{"formula": "MgZrPdZn", "sg": "F-43m", "xc": "PBEsol", "C44 [GPa]": 66.40, "direction-averaged ωp [eV]": 3.518, "direction-averaged ρλ [10⁻¹⁶ Ω m²]": 17.94, "Poisson's ratio (Hill)": 0.326, "longitudinal wave velocity of the polycrystalline aggregate [km/s]": 4.977, "isotropic aggregate VS [km/s]": 2.529}
{"formula": "Sn5Si", "sg": "P-62m", "xc": "AM05", "E_f [eV/atom]": 0.2}
{"formula": "TiCoRhCu", "sg": "F-43m", "xc": "PBEsol", "E_f [eV/atom]": -0.3}
{"formula": "Ca2MgTe3", "sg": "Cmcm", "xc": "PBEsol", "harmonic mean of the directional hole effective masses [mₑ]": 0.326, "Voigt–Reuss–Hill shear modulus [GPa]": 8.15, "VRH-averaged elastic modulus E [GPa]": 22.59, "ω_max(Γ) of the simulation cell [cm^-1]": 241.5, "Poisson's ratio (Hill)": 0.386, "longitudinal wave velocity of the polycrystalline aggregate [km/s]": 3.428}
{"formula": "PbCd2ZnSe4", "sg": "Pm", "xc": "SevenNet-0 (machine-learned potential)", "lowest optical phonon frequency at Γ (imaginary shown as negative) [cm^-1]": 19.60}
{"formula": "IrPdSi", "sg": "F-43m", "xc": "r2SCAN", "density of states within about 0.2 eV of the Fermi energy [states/eV per atom]": 0.342, "average vF [10⁵ m/s]": 8.800, "direction-averaged ωp [eV]": 7.152, "direction-averaged ρλ [10⁻¹⁶ Ω m²]": 9.374}
{"formula": "Ca2SiTe4", "sg": "I-42m", "xc": "PBEsol", "remark": "without LO-TO splitting", "highest optical phonon frequency at Γ [cm^-1]": 364}
{"formula": "NiPtCu8", "sg": "P2/m", "xc": "r2SCAN", "theoretical band-gap energy [eV]": 0.0}
{"formula": "KInC2O6", "sg": "R-3", "case": "-0.8% biaxial strain in the (0001) plane", "xc": "HSE06", "theoretical band-gap energy [eV]": 5.4}
{"formula": "SrPb3S4", "sg": "R-3m", "case": "-1% uniaxial strain along [1-100]", "xc": "HSE06", "theoretical band-gap energy [eV]": 1.5}
{"formula": "In2PbCl6", "sg": "R3", "xc": "HSE06", "electron band mass [mₑ]": 1.26}
{"formula": "Co3RuPd4Si4", "sg": "I-42m", "xc": "PBEsol", "volume per atom [Å3/atom]": 13}
{"formula": "GePtO4", "sg": "I41md", "xc": "PBEsol", "E_f [eV/atom]": -1.2}
{"formula": "TiAg", "sg": "Pmma", "case": "+1.2% biaxial strain in the (010) plane", "xc": "HSE03", "theoretical band-gap energy [eV]": 0.0}
{"formula": "InAlSn2", "sg": "P4/mmm", "xc": "PBEsol", "volume per atom [Å3/atom]": 24}
{"formula": "GaCl", "sg": "C2/m", "case": "+1.2% shear strain between [100] and [010]", "xc": "HSE06+D3", "remark": "without LO-TO splitting", "highest optical phonon frequency at Γ [cm^-1]": 321}